Relaxed structures from a DFT study of the fcc Ir(111) / Ir2Si-terminated MnP-type IrSi(101) junction

They can include metastable forms and reference structures, such as a clean host or a free molecule. Learned potentials proposed many of the starting structures, and made any amorphous part.

The stack (95 Ir and 36 Si atoms), relaxed in r2SCAN under constraints:
131
Lattice="8.2621 0 0 0 9.5893 0 0 0 36" pbc="T T F"
Ir 0 1.608 6.5
Ir 2.754 1.608 6.5
Ir 5.508 1.608 6.5
Ir 1.377 4.006 6.5
Ir 4.131 4.006 6.5
Ir 6.885 4.006 6.5
Ir 0 6.403 6.5
Ir 2.754 6.403 6.5
Ir 5.508 6.403 6.5
Ir 1.377 8.8 6.5
Ir 4.131 8.8 6.5
Ir 6.885 8.8 6.5
Ir 1.377 0.807 8.702
Ir 4.131 0.807 8.702
Ir 6.885 0.807 8.702
Ir 0 3.204 8.702
Ir 2.754 3.204 8.702
Ir 5.508 3.204 8.702
Ir 1.377 5.602 8.702
Ir 4.131 5.602 8.702
Ir 6.885 5.602 8.702
Ir 0 7.999 8.702
Ir 2.754 7.999 8.702
Ir 5.508 7.999 8.702
Ir 2.741 0.018 10.859
Ir 5.503 0.017 10.877
Ir 8.256 0.018 10.884
Ir 1.377 2.408 10.902
Ir 4.133 2.409 10.899
Ir 6.88 2.424 10.882
Ir 2.751 4.783 10.883
Ir 5.505 4.793 10.897
Ir 8.261 4.794 10.897
Ir 1.383 7.191 10.873
Ir 4.132 7.202 10.874
Ir 6.88 7.178 10.858
Ir 6.859 8.766 13.024
Ir 0.02 1.634 13.105
Ir 2.761 1.639 13.113
Ir 5.5 1.64 13.115
Ir 1.391 3.992 13.134
Ir 4.106 3.987 13.139
Ir 0.011 6.397 13.058
Ir 2.771 6.366 13.073
Ir 5.486 6.387 13.066
Ir 1.374 8.798 13.051
Ir 4.104 8.841 13.056
Ir 6.896 3.996 13.164
Ir 6.893 0.71 15.16
Ir 1.397 0.77 15.238
Ir 1.363 5.635 15.246
Ir 6.879 5.753 15.188
Ir 2.767 8.007 15.187
Ir 5.458 7.999 15.197
Ir 4.14 0.81 15.321
Ir 4.149 5.585 15.312
Ir 0.016 7.999 15.258
Ir 5.496 3.175 15.38
Ir 0.112 3.174 15.551
Ir 2.715 2.903 17.112
Ir 6.733 1.847 17.396
Ir 6.722 4.558 17.391
Si 1.006 4.671 17.429
Ir 2.686 6.564 17.426
Ir 2.631 9.53 17.445
Si 0.809 1.544 17.51
Ir 6.666 7.936 17.457
Si 0.803 7.982 17.594
Si 4.306 4.726 17.741
Si 4.464 1.524 17.93
Si 4.443 7.961 18.308
Si 6.393 0.041 19.047
Si 6.338 6.257 19.039
Si 6.281 3.206 19.241
Si 1.694 3.136 19.458
Si 1.668 6.349 19.591
Si 1.595 9.543 19.656
Ir 8.162 1.653 19.827
Ir 4.003 3.156 19.819
Ir 8.221 4.713 19.767
Ir 4.045 6.111 19.842
Ir 4.036 0.158 19.864
Ir 8.142 7.875 19.875
Ir 6.287 0.038 21.536
Ir 6.283 6.236 21.538
Ir 2.163 7.929 21.53
Ir 2.103 1.569 21.558
Ir 6.267 3.158 21.591
Ir 2.101 4.732 21.553
Si 4.572 7.932 21.682
Si 4.495 1.575 21.799
Si 4.483 4.72 21.799
Si 8.088 1.552 22.298
Si 8.095 4.741 22.282
Si 8.033 7.933 22.278
Si 1.71 3.144 23.295
Si 1.71 6.34 23.295
Si 1.71 9.537 23.295
Si 5.263 3.144 23.803
Si 5.263 6.34 23.803
Si 5.263 9.537 23.803
Ir 3.506 1.546 24.027
Ir 7.659 3.144 24.038
Ir 3.506 4.742 24.027
Ir 7.659 6.34 24.038
Ir 3.506 7.939 24.027
Ir 7.659 9.537 24.038
Ir 5.731 1.546 25.752
Ir 1.621 3.144 25.763
Ir 5.731 4.742 25.752
Ir 1.621 6.34 25.763
Ir 5.731 7.939 25.752
Ir 1.621 9.537 25.763
Si 8.127 1.546 25.987
Si 8.127 4.742 25.987
Si 8.127 7.939 25.987
Si 3.417 1.546 26.495
Si 3.417 4.742 26.495
Si 3.417 7.939 26.495
Si 5.316 3.144 27.506
Si 5.316 6.34 27.506
Si 5.316 9.537 27.506
Si 0.606 3.144 28.013
Si 0.606 6.34 28.013
Si 0.606 9.537 28.013
Ir 7.112 1.546 28.237
Ir 3.003 3.144 28.248
Ir 7.112 4.742 28.237
Ir 3.003 6.34 28.248
Ir 7.112 7.939 28.237
Ir 3.003 9.537 28.248

One of the parted halves (60 Ir atoms), relaxed in r2SCAN with the first 24 atoms held:
60
Lattice="8.2621 0 0 0 9.5893 0 0 0 36" pbc="T T F"
Ir 0 1.608 6.5
Ir 2.754 1.608 6.5
Ir 5.508 1.608 6.5
Ir 1.377 4.006 6.5
Ir 4.131 4.006 6.5
Ir 6.885 4.006 6.5
Ir 0 6.403 6.5
Ir 2.754 6.403 6.5
Ir 5.508 6.403 6.5
Ir 1.377 8.8 6.5
Ir 4.131 8.8 6.5
Ir 6.885 8.8 6.5
Ir 1.377 0.807 8.702
Ir 4.131 0.807 8.702
Ir 6.885 0.807 8.702
Ir 0 3.204 8.702
Ir 2.754 3.204 8.702
Ir 5.508 3.204 8.702
Ir 1.377 5.602 8.702
Ir 4.131 5.602 8.702
Ir 6.885 5.602 8.702
Ir 0 7.999 8.702
Ir 2.754 7.999 8.702
Ir 5.508 7.999 8.702
Ir 2.751 0.006 10.892
Ir 5.506 0.007 10.892
Ir 8.259 0.006 10.892
Ir 1.375 2.404 10.892
Ir 4.129 2.404 10.892
Ir 6.883 2.404 10.892
Ir 2.752 4.801 10.892
Ir 5.506 4.802 10.892
Ir 8.26 4.801 10.892
Ir 1.375 7.199 10.892
Ir 4.129 7.199 10.892
Ir 6.883 7.198 10.892
Ir 2.749 1.603 13.094
Ir 5.504 1.604 13.093
Ir 8.258 1.603 13.093
Ir 1.373 4.001 13.093
Ir 4.127 4.001 13.093
Ir 6.881 4 13.093
Ir 2.75 6.398 13.093
Ir 5.503 6.399 13.093
Ir 8.259 6.398 13.093
Ir 1.373 8.796 13.094
Ir 4.127 8.796 13.093
Ir 6.88 8.795 13.093
Ir 1.374 0.799 15.242
Ir 4.13 0.802 15.241
Ir 6.882 0.801 15.24
Ir 2.751 3.2 15.24
Ir 5.506 3.197 15.241
Ir 8.261 3.197 15.24
Ir 1.374 5.593 15.24
Ir 4.13 5.596 15.241
Ir 6.883 5.596 15.239
Ir 0 7.992 15.24
Ir 2.752 7.994 15.24
Ir 5.506 7.991 15.241

One of the parted halves (36 Ir and 36 Si atoms), relaxed in r2SCAN with the first 36 atoms held:
72
Lattice="8.2621 0 0 0 9.5893 0 0 0 36" pbc="T T F"
Si 3.985 0.011 23.441
Si 3.985 3.208 23.441
Si 3.985 6.404 23.441
Si 7.538 0.011 23.948
Si 7.538 3.208 23.948
Si 7.538 6.404 23.948
Ir 1.672 0.011 24.183
Ir 5.782 1.61 24.172
Ir 1.672 3.208 24.183
Ir 5.782 4.806 24.172
Ir 1.672 6.404 24.183
Ir 5.782 8.003 24.172
Ir 3.896 0.011 25.908
Ir 8.006 1.61 25.898
Ir 3.896 3.208 25.908
Ir 8.006 4.806 25.898
Ir 3.896 6.404 25.908
Ir 8.006 8.003 25.898
Si 2.14 1.61 26.132
Si 2.14 4.806 26.132
Si 2.14 8.003 26.132
Si 5.693 1.61 26.64
Si 5.693 4.806 26.64
Si 5.693 8.003 26.64
Si 7.591 0.011 27.651
Si 7.591 3.208 27.651
Si 7.591 6.404 27.651
Si 2.882 0.011 28.159
Si 2.882 3.208 28.159
Si 2.882 6.404 28.159
Ir 5.278 0.011 28.393
Ir 1.126 1.61 28.383
Ir 5.278 3.208 28.393
Ir 1.126 4.806 28.383
Ir 5.278 6.404 28.393
Ir 1.126 8.003 28.383
Si 3.03 8.004 17.547
Ir 0.712 1.599 17.569
Ir 4.806 3.212 17.571
Ir 0.711 4.817 17.57
Ir 4.85 6.465 17.61
Ir 0.671 8.002 17.599
Ir 4.853 9.543 17.608
Si 3.099 1.572 17.656
Si 3.096 4.846 17.656
Si 6.638 1.629 18.068
Si 6.638 4.789 18.07
Si 6.642 8.002 18.321
Si 0.333 0.025 19.224
Si 0.356 3.207 19.2
Si 0.334 6.39 19.225
Si 3.891 3.208 19.734
Si 3.914 0.002 19.751
Si 3.912 6.414 19.755
Ir 6.315 0.179 20.005
Ir 2.17 1.588 19.978
Ir 6.323 3.207 19.975
Ir 2.169 4.826 19.979
Ir 6.314 6.236 20.007
Ir 2.158 8.004 19.991
Ir 0.279 0.056 21.703
Ir 4.379 1.618 21.704
Ir 0.292 3.207 21.694
Ir 4.379 4.794 21.704
Ir 0.279 6.36 21.703
Ir 4.418 8.007 21.675
Si 6.777 1.634 21.938
Si 6.778 4.781 21.938
Si 6.813 8.003 21.877
Si 2.087 1.614 22.442
Si 2.087 4.801 22.442
Si 2.06 8.002 22.425
